Calculated properties

crystal  space group  system  functional  remark  result  experiment
InB₄AlN₆  No. 156  -  PET-OMat-S (machine-learned potential)  -  elastic stiffness constant C44 175.0 GPa; Voigt-Reuss-Hill Poisson ratio ν_VRH 0.206; longitudinal sound speed in the polycrystalline material 10.22 km s⁻¹; polycrystalline transverse sound velocity 6.216 km s⁻¹; Debye temperature derived from elastic moduli 1016 K  -
CoCuYBaO₅  No. 99  -  PBEsol  -  mean atomic volume 12.0 Å^3/atom  -
Ni₇Fe₃Mn₂  No. 69  +1% biaxial strain in the (001) plane, other dimensions held  PBEsol  -  net magnetic moment μ 1.49 μB per atom  -
W₃GeSi₅  No. 8  -  PET-OMat-S (machine-learned potential)  -  Voigt–Reuss–Hill shear modulus 151.4 GPa; E_Hill 365.2 GPa; Voigt-Reuss-Hill Poisson ratio ν_VRH 0.206; longitudinal sound speed in the polycrystalline material 6.358 km s⁻¹; polycrystalline transverse sound velocity 3.870 km s⁻¹; Debye temperature derived from elastic moduli 528.7 K  -
GeSi₂O₆  No. 21  -1% biaxial strain in the (001) plane  rigid-ion Morse (force field)  -  mean atomic volume 14.8 Å^3/atom  -
Ge3Si  R3m  -  revTPSS  doubtful: it includes the strain energy of another functional's geometry  formation energy per atom 0.00 eV/atom  -
Au2PdInSn4  P2/m  -  PBEsol  -  formation energy per atom -0.23 eV/atom  -
TiNbSi₂  No. 187  -  PET-MAD-S 1.6 (machine-learned potential)  -  formation energy per atom -0.38 eV/atom  -
chalcopyrite magnesium silicon arsenide  No. 122  -  MACE-MPA-0 (machine-learned potential)  -  bulk modulus B 69 GPa  -
MgZrHg6  P-6m2  -  PBE  -  mean atomic volume 22.4 Å^3/atom  -
lead dihydride  No. 136  at 16 GPa  PBEsol  without LO-TO splitting  highest optical phonon frequency at Γ 1401 cm⁻¹  -
Ni  Fm-3m  -  LDA  -  near-Fermi-level density of states (DOS, window half-width ≈ 0.2 eV) 1.687 states/eV per atom; average band velocity magnitude at EF 2.801 10⁵ m/s; spin polarisation near the Fermi level -76.46 %; Voigt–Reuss–Hill shear modulus 113.1 GPa; E_Hill 295.6 GPa; elastic stiffness constant C11 347.1 GPa  shear modulus = 76 GPa (electroformed), Young's modulus = 199.5 GPa (293 K, unmagnetised, soft), C11 = 250 GPa (rounded values)